First-principles data

[r2SCAN+rVV10] La₃Sb₂Se (space group P-3m1, #164): electronic density of states at the Fermi level N(E_F) = 0.34 per eV per atom
[r2SCAN+rVV10] LaSbS₂Br₂ (space group P2₁/c, #14): S 3p orbital occupancy per atom = 4.6, mean energy of the filled sulfur 3p states measured from the valence band edge = -2.18 eV, Br 4p orbital occupancy per atom = 5.4, mean energy of the filled bromine 4p states measured from the valence band edge = -2.10 eV
[r2SCAN meta-GGA] BaAmP₂O₈ (space group C2/c, #15): electron DOS effective mass = 5.6 mₑ, CB effective density of states at room temperature = 3.3e+20 cm⁻³, energy of the next same-spin conduction band above the lowest conduction band = 0.00 eV, energy of the opposite-spin conduction band minimum above the CBM = 2.08 eV, effective hole mass = 14 mₑ, hole density-of-states effective mass = 8.8 mₑ
[r2SCAN meta-GGA] Al₂Co₅SiB₂ (space group P4/mbm, #127): V_zz at the Al nucleus = 1.49 ×10²¹ V/m², Al quadrupolar asymmetry parameter η_Q = 0.54, magnitude of the Al quadrupole coupling constant = 5.28 MHz, highest zero-field quadrupole resonance frequency of the Al nuclei = 1.51 MHz, V_zz at the Si nucleus = 2.02 ×10²¹ V/m², Si quadrupolar asymmetry parameter η_Q = 0.00